With r2SCAN meta-GGA, we obtain for NaCaIrH6 [F-43m] a rms displacement along one axis at 298 K (Na) of 0.119 Å, a rms displacement along one axis at 298 K (Ca) of 0.094 Å, a rms displacement along one axis at 298 K (Ir) of 0.079 Å and a rms displacement along one axis at 298 K (H) of 0.162 Å. Calculations on BaHfS3 [Pnma] with r2SCAN meta-GGA yield a rms displacement along one axis at 298 K (Ba) of 0.118 Å, a rms displacement along one axis at 298 K (Hf) of 0.083 Å and a rms displacement along one axis at 298 K (S) of 0.106 Å. Calculations on Cu2ZrTeSeS [C2/m] with r2SCAN meta-GGA yield a rms displacement along one axis at 298 K (Cu) of 0.119 Å, a rms displacement along one axis at 298 K (Zr) of 0.093 Å, a rms displacement along one axis at 298 K (Te) of 0.091 Å, a rms displacement along one axis at 298 K (Se) of 0.100 Å and a rms displacement along one axis at 298 K (S) of 0.102 Å. With r2SCAN meta-GGA, we obtain for Rb2LiPO4 [Cmc21] a rms displacement along one axis at 298 K (Rb) of 0.132 Å, a rms displacement along one axis at 298 K (Li) of 0.122 Å, a rms displacement along one axis at 298 K (P) of 0.101 Å and a rms displacement along one axis at 298 K (O) of 0.128 Å. Calculations on Y6Pt13Ga4 [Im-3m] with r2SCAN meta-GGA yield a rms displacement along one axis at 298 K (Y) of 0.081 Å, a rms displacement along one axis at 298 K (Pt) of 0.078 Å and a rms displacement along one axis at 298 K (Ga) of 0.087 Å. With r²SCAN+U, we obtain for MnTiGeO6 [P4_2nm] a rms displacement along one axis at 298 K (Mn) of 0.050 Å, a rms displacement along one axis at 298 K (Ti) of 0.060 Å, a rms displacement along one axis at 298 K (Ge) of 0.054 Å and a rms displacement along one axis at 298 K (O) of 0.066 Å. With r²SCAN+rVV10, we obtain for FeSn2(CN)6 [P-3] a rms displacement along one axis at 298 K (Fe) of 0.097 Å, a rms displacement along one axis at 298 K (Sn) of 0.114 Å, a rms displacement along one axis at 298 K (C) of 0.113 Å and a rms displacement along one axis at 298 K (N) of 0.144 Å. With r²SCAN+rVV10, we obtain for Ba3Ag2Zn2P4 [P-3m1] a rms displacement along one axis at 298 K (Ba) of 0.093 Å, a rms displacement along one axis at 298 K (Ag) of 0.097 Å, a rms displacement along one axis at 298 K (Zn) of 0.114 Å and a rms displacement along one axis at 298 K (P) of 0.095 Å. Calculations on Hg2CdZnS4 [I-42m] with r2SCAN meta-GGA yield a rms displacement along one axis at 298 K (Hg) of 0.165 Å, a rms displacement along one axis at 298 K (Cd) of 0.135 Å, a rms displacement along one axis at 298 K (Zn) of 0.121 Å and a rms displacement along one axis at 298 K (S) of 0.117 Å. With r2SCAN meta-GGA, we obtain for Eu5Ru2O12 [C2/m] a rms displacement along one axis at 298 K (Eu) of 0.066 Å, a rms displacement along one axis at 298 K (Ru) of 0.060 Å and a rms displacement along one axis at 298 K (O) of 0.080 Å. With r²SCAN+rVV10, we obtain for BaPtTe [P6_3/mmc] a rms displacement along one axis at 298 K (Ba) of 0.102 Å, a rms displacement along one axis at 298 K (Pt) of 0.107 Å and a rms displacement along one axis at 298 K (Te) of 0.096 Å. With r2SCAN meta-GGA, we obtain for half-Heusler YAuSn a rms displacement along one axis at 298 K (Y) of 0.080 Å, a rms displacement along one axis at 298 K (Au) of 0.086 Å and a rms displacement along one axis at 298 K (Sn) of 0.079 Å. Calculations on LaCeN2 [R-3m] with r2SCAN meta-GGA yield a rms displacement along one axis at 298 K (La) of 0.071 Å, a rms displacement along one axis at 298 K (Ce) of 0.067 Å and a rms displacement along one axis at 298 K (N) of 0.095 Å. With r2SCAN meta-GGA, we obtain for ZrS2 [Fd-3m] a rms displacement along one axis at 298 K (Zr) of 0.101 Å and a rms displacement along one axis at 298 K (S) of 0.094 Å. Calculations on X1-Ho2SiO5 with r2SCAN meta-GGA yield a rms displacement along one axis at 298 K (Ho) of 0.065 Å, a rms displacement along one axis at 298 K (Si) of 0.060 Å and a rms displacement along one axis at 298 K (O) of 0.082 Å. Calculations on Cs2MnO4 [Pnma] with r²SCAN+U yield a rms displacement along one axis at 298 K (Cs) of 0.147 Å, a rms displacement along one axis at 298 K (Mn) of 0.121 Å and a rms displacement along one axis at 298 K (O) of 0.166 Å. With r2SCAN meta-GGA, we obtain for Ca5Ga3 [I4/mcm] a rms displacement along one axis at 298 K (Ca) of 0.128 Å and a rms displacement along one axis at 298 K (Ga) of 0.122 Å. With r²SCAN+U, we obtain for K2Fe(SO4)2·2H2O [P-1] a rms displacement along one axis at 298 K (K) of 0.145 Å, a rms displacement along one axis at 298 K (Fe) of 0.105 Å, a rms displacement along one axis at 298 K (H) of 0.192 Å, a rms displacement along one axis at 298 K (S) of 0.107 Å and a rms displacement along one axis at 298 K (O) of 0.134 Å. Calculations on η-Mn3N2 with r2SCAN meta-GGA yield a rms displacement along one axis at 298 K (Mn) of 0.070 Å and a rms displacement along one axis at 298 K (N) of 0.070 Å. With r2SCAN meta-GGA, we obtain for Cu2ZnGeSe2S2 [Pmn2_1] a rms displacement along one axis at 298 K (Cu) of 0.121 Å, a rms displacement along one axis at 298 K (Zn) of 0.109 Å, a rms displacement along one axis at 298 K (Ge) of 0.087 Å, a rms displacement along one axis at 298 K (Se) of 0.092 Å and a rms displacement along one axis at 298 K (S) of 0.093 Å. Calculations on Ti2In2N [R-3m] with r2SCAN meta-GGA yield a rms displacement along one axis at 298 K (Ti) of 0.066 Å, a rms displacement along one axis at 298 K (In) of 0.088 Å and a rms displacement along one axis at 298 K (N) of 0.069 Å. Calculations on Sr3Ga2O6 [I4/mmm] with r2SCAN meta-GGA yield a rms displacement along one axis at 298 K (Sr) of 0.076 Å, a rms displacement along one axis at 298 K (Ga) of 0.063 Å and a rms displacement along one axis at 298 K (O) of 0.089 Å. Calculations on K2Na4Be2O5 [P4_2/mnm] with r2SCAN meta-GGA yield a rms displacement along one axis at 298 K (K) of 0.124 Å, a rms displacement along one axis at 298 K (Na) of 0.110 Å, a rms displacement along one axis at 298 K (Be) of 0.089 Å and a rms displacement along one axis at 298 K (O) of 0.103 Å. Calculations on HfGa2 [I4_1/amd] with r2SCAN meta-GGA yield a rms displacement along one axis at 298 K (Hf) of 0.066 Å and a rms displacement along one axis at 298 K (Ga) of 0.083 Å. With r²SCAN+U, we obtain for inverse spinel NiGa2O4 [P4_122] a rms displacement along one axis at 298 K (Ni) of 0.061 Å, a rms displacement along one axis at 298 K (Ga) of 0.059 Å and a rms displacement along one axis at 298 K (O) of 0.066 Å. With r2SCAN meta-GGA, we obtain for L10 MnAl a rms displacement along one axis at 298 K (Mn) of 0.068 Å and a rms displacement along one axis at 298 K (Al) of 0.071 Å. Calculations on In(IO3)3 [P6_3] with r2SCAN meta-GGA yield a rms displacement along one axis at 298 K (In) of 0.104 Å, a rms displacement along one axis at 298 K (I) of 0.114 Å and a rms displacement along one axis at 298 K (O) of 0.140 Å. With r2SCAN meta-GGA, we obtain for Ba4RhO6 [R-3c] a rms displacement along one axis at 298 K (Ba) of 0.090 Å, a rms displacement along one axis at 298 K (Rh) of 0.066 Å and a rms displacement along one axis at 298 K (O) of 0.094 Å. With r²SCAN+rVV10, we obtain for Ca5In2Sb6 [Pbam] a rms displacement along one axis at 298 K (Ca) of 0.116 Å, a rms displacement along one axis at 298 K (In) of 0.115 Å and a rms displacement along one axis at 298 K (Sb) of 0.109 Å. Calculations on AuCrS2 [R-3m] with r2SCAN meta-GGA yield a rms displacement along one axis at 298 K (Au) of 0.125 Å, a rms displacement along one axis at 298 K (Cr) of 0.073 Å and a rms displacement along one axis at 298 K (S) of 0.077 Å. With r2SCAN meta-GGA, we obtain for Gd3ScO6 [Cmc2_1] a rms displacement along one axis at 298 K (Gd) of 0.068 Å, a rms displacement along one axis at 298 K (Sc) of 0.070 Å and a rms displacement along one axis at 298 K (O) of 0.083 Å. Calculations on CuScSnS4 [Imma] with r2SCAN meta-GGA yield a rms displacement along one axis at 298 K (Cu) of 0.116 Å, a rms displacement along one axis at 298 K (Sc) of 0.096 Å, a rms displacement along one axis at 298 K (Sn) of 0.091 Å and a rms displacement along one axis at 298 K (S) of 0.089 Å.